SevenNet-l3i5 (machine-learned potential) run on trigonal Al1 As1 Ga2 Sb2 (space group P3m1), +1.5% biaxial strain in the (0001) plane finished: lowest zone-center optical phonon frequency (negative if imaginary) = 42.74 cm⁻¹
PBEsol run on cubic chromium dihydride (space group Fm-3m) (remark: not the ground state) finished: density = 5.423 g/cm^3, nearest-neighbor distance averaged over all atoms = 1.751 Å, lattice parameter a = 4.044 Å, mean bond length between the Cr site and its 8 nearest neighbours = 1.751 Å
PBEsol run on tetragonal Ba1 Nb2 O6 Sn1 (space group P4/mmm), -2% biaxial strain in the (001) plane finished: density of states within about 0.2 eV of the Fermi energy = 0.303 states/eV per atom, average in-plane normal stress (+ tensile, − compressive) = -9.008 GPa
HSE06+D3(BJ) run on trigonal Ga3 In1 Se4 (space group P3m1), -1% biaxial strain in the (0001) plane finished: theoretical minimum direct band gap = 1.613 eV
LDA run on orthorhombic Ge1 O4 Sn1 (space group Pmn21) finished: CBM effective mass = 0.19 mₑ
PBE run on TiSiO4 (space group F-43m), -1.5% biaxial strain in the (001) plane finished: density = 1.865 g/cm^3, nearest-neighbor distance averaged over all atoms = 1.658 Å, distance from titanium to the closest atom in its first coordination shell = 1.805 Å, maximum first-shell Ti–neighbour separation r_max = 1.805 Å, relative change in the (001) interplanar spacing = 2.213 %
HSE06@PBE run on Ge2 S1 Se1, 2D sheet finished: E_vac − E_CBM = 3.14 eV
PBE run on tetragonal In1 P1 S4 (space group I-4), at 4 GPa finished: CBM effective mass = 0.35 mₑ